Simulation summary

With r2SCAN+U, we obtain for BiCr2GdO8 (Imm2) an electron effective mass along the c axis of 1.8 m0, an electron effective mass along the a axis of 3.4 m0 and an electron effective mass along the b axis of 4.9 m0.
Calculations on Ca3N8Ta3V (R-3m) with DFT (r2SCAN) yield an average Bader charge of Ca of 1.44 e, an average Bader charge of Ta of 2.53 e, an average Bader charge of V of 1.81 e and an average Bader charge of N of -1.72 e.
With DFT (r2SCAN), we obtain for Sr2Cu3Ga (Fmmm) a width of the hyperbolic frequency range of 0.00 eV and an absorptive part ε_2 of the interband dielectric function averaged from 800 to 2500 nm of 35.
Calculations on BBrF4Pb (C2/m) with r2SCAN+rVV10 shifted to the HSE06 gap yield a b-axis refractive index at 589 nm of 1.61, a refractive index n for 589 nm light polarised at 24° to the c axis of 1.80 and a refractive index for 589 nm light polarised at an angle of 42° to the a-axis of 1.85.